{"compound": "Ac₄AgO₇", "space_group": "C2/m", "method": "r2SCAN meta-GGA", "unscreened Drude plasma energy [eV]": 1.87, "minimum unscreened plasma energy over polarizations [eV]": 0.04, "lowest bulk plasmon energy [eV]": 1.50, "interband absorption onset energy [eV]": 4.30, "width of the transparency window above the plasmon [eV]": 2.80, "solar-weighted absorptance of an optically thick sample [%]": 78}
{"compound": "Nb4GaC2Sb", "space_group": "P-6m2", "method": "r2SCAN meta-GGA", "unscreened Drude plasma energy [eV]": 4.23, "minimum unscreened plasma energy over polarizations [eV]": 2.54, "lowest bulk plasmon energy [eV]": 20.46, "solar-weighted absorptance of an optically thick sample [%]": 42, "daylight transmittance of a 10 nm film [%]": 22, "hyperbolic spectral bandwidth Δ(ħω) [eV]": 0.00}
{"compound": "Ba₂LuO₄", "space_group": "I4/mmm", "method": "r2SCAN meta-GGA", "unscreened Drude plasma energy [eV]": 1.78, "minimum unscreened plasma energy over polarizations [eV]": 1.18, "lowest bulk plasmon energy [eV]": 1.20, "width of the transparency window above the plasmon [eV]": 0.26, "−ε1/ε2 at 633 nm": 1.5, "solar-weighted absorptance of an optically thick sample [%]": 74}
{"compound": "Gd₂PdSi₃", "space_group": "P6/mmm", "method": "r2SCAN meta-GGA", "unscreened Drude plasma energy [eV]": 3.10, "minimum unscreened plasma energy over polarizations [eV]": 3.04, "lowest bulk plasmon energy [eV]": 15.39, "solar-weighted absorptance of an optically thick sample [%]": 51, "daylight transmittance of a 10 nm film [%]": 24, "hyperbolic spectral bandwidth Δ(ħω) [eV]": 0.00}
{"compound": "Ca₄As₂N", "space_group": "I4/mmm", "method": "r2SCAN meta-GGA", "unscreened Drude plasma energy [eV]": 2.45, "minimum unscreened plasma energy over polarizations [eV]": 1.97, "lowest bulk plasmon energy [eV]": 1.57, "width of the transparency window above the plasmon [eV]": 1.29, "solar-weighted absorptance of an optically thick sample [%]": 68, "daylight transmittance of a 10 nm film [%]": 94}
{"compound": "LiMo6S8", "space_group": "R-3", "method": "r2SCAN meta-GGA", "unscreened Drude plasma energy [eV]": 1.82, "minimum unscreened plasma energy over polarizations [eV]": 1.70, "lowest bulk plasmon energy [eV]": 22.26, "solar-weighted absorptance of an optically thick sample [%]": 61, "daylight transmittance of a 10 nm film [%]": 35, "hyperbolic spectral bandwidth Δ(ħω) [eV]": 0.00}
{"compound": "Y3Co2Ge7", "space_group": "Cmmm", "method": "r2SCAN meta-GGA", "unscreened Drude plasma energy [eV]": 3.85, "minimum unscreened plasma energy over polarizations [eV]": 2.33, "lowest bulk plasmon energy [eV]": 16.51, "solar-weighted absorptance of an optically thick sample [%]": 42, "daylight transmittance of a 10 nm film [%]": 18, "hyperbolic spectral bandwidth Δ(ħω) [eV]": 0.00}
{"compound": "Ba3Pd2Zn4", "space_group": "C2/m", "method": "r2SCAN meta-GGA", "unscreened Drude plasma energy [eV]": 3.18, "minimum unscreened plasma energy over polarizations [eV]": 2.33, "lowest bulk plasmon energy [eV]": 6.67, "−ε1/ε2 at 633 nm": 0.51, "solar-weighted absorptance of an optically thick sample [%]": 39, "daylight transmittance of a 10 nm film [%]": 38}
{"compound": "Ca₂Rh₄Ga₃Sn", "space_group": "P-4m2", "method": "r2SCAN meta-GGA", "unscreened Drude plasma energy [eV]": 3.96, "minimum unscreened plasma energy over polarizations [eV]": 3.10, "lowest bulk plasmon energy [eV]": 12.79, "−ε1/ε2 at 633 nm": 0.36, "solar-weighted absorptance of an optically thick sample [%]": 36, "daylight transmittance of a 10 nm film [%]": 28}
{"compound": "Sc₂Zr₃", "space_group": "R-3m", "method": "r2SCAN meta-GGA", "unscreened Drude plasma energy [eV]": 3.44, "minimum unscreened plasma energy over polarizations [eV]": 2.73, "lowest bulk plasmon energy [eV]": 7.32, "−ε1/ε2 at 633 nm": 0.26, "solar-weighted absorptance of an optically thick sample [%]": 38, "daylight transmittance of a 10 nm film [%]": 28}
{"compound": "ErRh₂Si₂", "space_group": "I4/mmm", "method": "r2SCAN meta-GGA", "unscreened Drude plasma energy [eV]": 4.41, "minimum unscreened plasma energy over polarizations [eV]": 3.81, "lowest bulk plasmon energy [eV]": 17.04, "−ε1/ε2 at 633 nm": 0.16, "solar-weighted absorptance of an optically thick sample [%]": 42, "daylight transmittance of a 10 nm film [%]": 28}
{"compound": "Pt₂HfGa", "space_group": "Fm-3m", "method": "r2SCAN meta-GGA", "unscreened Drude plasma energy [eV]": 6.14, "lowest bulk plasmon energy [eV]": 14.82, "−ε1/ε2 at 633 nm": 0.72, "solar-weighted absorptance of an optically thick sample [%]": 36, "daylight transmittance of a 10 nm film [%]": 49, "mean interband ε″ (800–2500 nm)": 40}